ZnGePAs (Cc) | WC | hole eff. mass (directional harmonic avg.) 0.117 m_e
CoCr₂Se₄(110) slab (C2/m), 6.8 Å thick | DFT-HSE06 | work function φ 5.19 eV
TaNi₂Ga(110) slab (Fm-3m), 8.4 Å thick | r2SCAN+rVV10 | work function φ 4.63 eV
PbCO₂Cl(110) slab (C2/m), 4.1 Å thick | DFT-r2SCAN | γ_surf 0.18 J m-2
3R-tungsten(IV) sulfide (R3m), sheet, number of layers: 1 | rev-vdW-DF2 | cleavage energy E_cl 0.37 J m-2
Nb₂PdAl₃(10-10) slab (P6₃/mmc), 13.5 Å thick | DFT-r2SCAN | γ_surf 2.17 J m-2
HfWO₄(110) slab (I4₁md), 4.8 Å thick | DFT-r2SCAN | mean nearest-neighbour (NN) spacing 1.903 angstrom | extent of the slab's atomic coordinates along the surface normal 4.943 angstrom | shortest interatomic distance 1.818 angstrom
ScHfIr2 (P4/mmm) | DFT-HSE06 (remark: doubtful) | mean density of states in a window of roughly ±0.4 eV centred on E_F 0.318 states/eV per atom
Nb₃Mo₃SnGe (R3), neutral Ge_Mo center, 32-atom simulation cell | DFT-PBEsol | mean density of states in a window of roughly ±0.4 eV centred on E_F 0.565 states/eV per atom
cadmium dichloride (R-3m), sheet, 3-layer-thick film | PBEsol+D3(BJ) | conduction band minimum below the vacuum level 4.40 eV
Ir₄Cu₃O₁₂ (Im-3), Mn_Ir center, 1 in every 8 substituted | DFT-r2SCAN | a 7.332 angstrom | average distance from the impurity site to the 6 nearest atoms 1.922 angstrom | relative change in mean atomic volume -1.154 %
Hf₄RhCu (P4/mmm), Au_Cu center, 1 in every 4 substituted | DFT-r2SCAN | mean density of states in a window of roughly ±0.4 eV centred on E_F 0.624 states/eV per atom
Ba4TeI4 (C2/m) | MACE-MPA-0 (machine-learned potential) | softest optical mode frequency at q = 0 (negative if unstable) 24.18 cm^-1
NiCdF₆ (R-3), Ag_Cd center, 1 in every 4 substituted | DFT-HSE06 (remark: doubtful) | calculated largest energy gap near the Fermi level 1.272 eV
TaWMo₂ (P4/mmm) | PET-MAD-S 1.6 (machine-learned potential) | softest optical mode frequency at q = 0 (negative if unstable) 104.0 cm^-1
LaIrPtGa2 (Cmme), Sn substituting for Ga (5-fold site), 1 in 12 | PET-MAD-S 1.6 (machine-learned potential) | substitution energy 0.53 eV
Ti₂TaRu₃ (Cmmm) | DFT-PBEsol | Debye temperature Θ_D from the average sound velocity 422.6 K
Ti₅Ta₅W₂ (C2/m), neutral Ta_Ti center (next to 6 Ta, 4 Ti and 4 W), 36-atom simulation cell | r2SCAN+SOC | mean density of states in a window of roughly ±0.4 eV centred on E_F 1.260 states/eV per atom
titanous chloride, sheet | PBEsol+DMFT | largest local d moment surviving at long times in the paramagnet 0.943 μB | largest instantaneous d-shell magnetic moment 1.420 μB
Mn₄Fe₂PtNi₃ (P4mm) | PET-OMat-S (machine-learned potential) | G_H 51.21 GPa | Hill Young's modulus E_H 140.2 GPa | elastic stiffness constant C11 223.2 GPa | elastic stiffness constant C12 156.1 GPa | elastic stiffness constant C13 170.9 GPa | elastic stiffness constant C33 179.2 GPa
neodymium monotelluride, (001) film, roughly 10 angstroms thick | PBEsol+U (remark: doubtful: the run may have ended in a false, metastable or unconverged electronic or spin state) | mean density of states in a window of roughly ±0.2 eV centred on E_F 1.369 states/eV per atom | electron spin polarization in an energy window around E_F 90.88 % | maximum atom-resolved spin moment 3.723 μB
Cd₅S₂Se₂Te(010) slab (Cm), 4.3 Å thick | HISS (remark: doubtful: it includes the strain energy of another functional's geometry) | γ_surf 0.28 J m-2
ScCrO₄ (Cmcm) | DFT-PBEsol | mean density of states in a window of roughly ±0.4 eV centred on E_F 0.393 states/eV per atom | electron spin polarization in an energy window around E_F 95.71 % | maximum atom-resolved spin moment 0.750 μB
CuCd2AlSe4 (I-4) | DFT-PBEsol | bulk modulus 62 GPa
Cd₂HgSe₂Te(11-20) slab (P3m1), 6.6 Å thick | DFT-r2SCAN | γ_surf 0.28 J m-2
CsHO(100) slab (Pnma), 11.0 Å thick | r2SCAN+rVV10 | γ_surf 0.35 J m-2
Ba₃NiO₄ (R-3c) | r2SCANh (remark: doubtful) | calculated largest energy gap near the Fermi level 2.706 eV
Hf3AlN2 (P63/mmc), Zn substituting for Al, 1 in 8 | DFT-r2SCAN | a 3.174 angstrom | unit-cell parameter c 19.59 angstrom | average distance from the impurity site to the 12 nearest atoms 3.039 angstrom | relative change in mean atomic volume 0.014 %
3R-tungsten(IV) selenide | HSE06+D3(BJ) | calculated energy gap 1.53 eV; vs lab value: WSe2 (P63/mmc): band gap 1.22 eV (indirect)
Cs2MnF2Cl4 (I4/mmm), (100) surface, 13.8 Å film | DFT-PBEsol | γ_surf 0.10 J m-2
Ta₄NiPt (I422) | DFT-r2SCAN | calculated energy gap 0.00 eV
Pt3Si (I4/mcm) | r2SCAN+SOC | mean density of states in a window of roughly ±0.4 eV centred on E_F 0.334 states/eV per atom